Crystal; Symmetry; Theory; Remark; Result
Pmmn Ag3Sn(100) on Pmc21 AlGaN2(010) [wurtzite (10-10)]; -; r²SCAN+rVV10 with HSE06 band edges; this method failed a lab check: a barrier's change between two metals on one substrate; "n-type Schottky barrier 2.14 eV; p-type Schottky barrier 2.25 eV"
Pnma YF3(010) on P42/nmc ZrO2(100); -; r²SCAN+rVV10; -; "ideal work of separation (W_sep) 1.26 J m-2; minimum atom–atom distance between film and substrate 2.06 angstrom; interface dipole (ID) 1.48 eV"
1L MoTe₂ on a Ru(0001) electrode; -; r²SCAN+rVV10; -; "work per unit area to rigidly separate the interface 1.62 J m-2; interlayer spacing at the contact 2.50 angstrom; contact work function 5.19 eV; change in vacuum level upon adsorption of the 2D material -0.825 eV"
C2/c LuNbO₄(110)/Fm-3m CaTe(100) interface; -; r²SCAN+rVV10 with HSE06 band edges; -; "valence band offset (film relative to the substrate) -3.13 eV; conduction band offset (film relative to the substrate) 0.0500 eV"
Fm-3m TiN(100) on top of P6₃/m Ba₄Ta₂O₉(0001); -; r²SCAN+rVV10; this method failed a lab check: work of separation; ideal work of separation (W_sep) 0.269 J m-2
F-43m YNiSb(110)/Pnma YF₃(010) interface; -; r²SCAN+rVV10 with HSE06 band edges; -; "valence band offset (film relative to the substrate) 7.88 eV; conduction band offset (film relative to the substrate) -2.03 eV"
Pmc21 ScAlN2(010) [wurtzite (10-10)] on Pna21 MgSiN2(100); -; r²SCAN+rVV10; -; "ideal work of separation (W_sep) 3.99 J m-2; minimum atom–atom distance between film and substrate 1.82 angstrom; interface dipole (ID) -1.98 eV"
Fm-3m MgS(100) covered by Fm-3m ThN(100); -; r²SCAN+rVV10 with HSE06 band edges; this method failed a lab check: a barrier's change between two metals on one substrate; "n-type Schottky barrier 1.32 eV; p-type Schottky barrier 2.51 eV"
P6₃/mmc Ti(0001) on top of F-43m InAs(110), lattice match 2; -; r²SCAN+rVV10; -; "minimum atom–atom distance between film and substrate 2.46 angstrom; interface dipole (ID) 0.657 eV"
P21/m ZrSe3(101) on F-43m CdS(100); -; r²SCAN+rVV10; -; "ideal work of separation (W_sep) 0.304 J m-2; minimum atom–atom distance between film and substrate 2.78 angstrom; interface dipole (ID) -0.282 eV"
P-3m1 ZrS₂(0001)/Fm-3m Rb₂S(111) interface; -; r²SCAN+rVV10 with HSE06 band edges; -; "valence band offset (film relative to the substrate) -0.818 eV; conduction band offset (film relative to the substrate) -2.11 eV"
Fm-3m CaS(100) on top of Cmc2₁ Cs₂Se₃(010); -; r²SCAN+rVV10; -; "ideal work of separation (W_sep) 0.352 J m-2; minimum atom–atom distance between film and substrate 3.25 angstrom; interface dipole (ID) 1.30 eV"
Pnma GdAlO3(001) on Pm-3m BaSnO3(110), fit 2; -; r²SCAN+rVV10; -; "ideal work of separation (W_sep) 2.01 J m-2; minimum atom–atom distance between film and substrate 1.84 angstrom; interface dipole (ID) 0.740 eV"
Fm-3m Al(111) on top of P6₃/mmc Dy(0001); -; r²SCAN+rVV10; -; "ideal work of separation (W_sep) 2.66 J m-2; minimum atom–atom distance between film and substrate 2.91 angstrom; work function difference (film minus the substrate) 0.699 eV"
Fm-3m Ag(110) on Cmcm InVO4(001), fit 2; -; r²SCAN+rVV10 with HSE06 band edges; this method failed a lab check: a barrier's change between two metals on one substrate; "n-type Schottky barrier 2.25 eV; p-type Schottky barrier 2.39 eV"
Pm-3m BaZrO3(110) on P42/nmc ZrO2(100), fit 2; -; r²SCAN+rVV10 with HSE06 band edges; -; "valence band offset (film relative to the substrate) 0.0376 eV; conduction band offset (film relative to the substrate) -0.976 eV"
F-43m InSb(110) on top of I-42m Ag₂BaGeS₄(001); -; r²SCAN+rVV10; -; "ideal work of separation (W_sep) 0.443 J m-2; minimum atom–atom distance between film and substrate 2.70 angstrom; interface dipole (ID) 0.0341 eV"
P63/mmc PtSn(10-11) on C2/m Ga2O3(100); -; r²SCAN+rVV10 with HSE06 band edges; this method failed a lab check: a barrier's change between two metals on one substrate; "n-type Schottky barrier 0.535 eV; p-type Schottky barrier 3.63 eV"
Hf3Sn on amorphous HfO2; -; r2SCAN meta-GGA; a learned potential made the glass; "work function of the metal surface exposed by separating the interface 3.63 eV; unrelaxed Wad 3.06 J m-2"
P4/mmm MnAl(001) on top of P-3m1 Nd₂O₂Se(01-11); -; r²SCAN+rVV10; this method failed a lab check: work of separation; ideal work of separation (W_sep) 1.13 J m-2
orthorhombic Y₂MnC₄; #72; r2SCAN meta-GGA; -; volume 13 Å³/atom
Fm-3m Au(100) on top of P-3m1 La₂O₃(01-11), lattice match 3; -; r²SCAN+rVV10; -; "minimum atom–atom distance between film and substrate 2.20 angstrom; interface dipole (ID) 1.50 eV"
Fm-3m HfO₂(110)/C2/c BiVO₄(010) interface; -; r²SCAN+rVV10 with HSE06 band edges; -; "valence band offset (film relative to the substrate) 0.241 eV; conduction band offset (film relative to the substrate) 2.53 eV"
PdSi on an InGaP₂(110) substrate; -; r2SCAN meta-GGA; -; interfacial energy σ 0.783 J m-2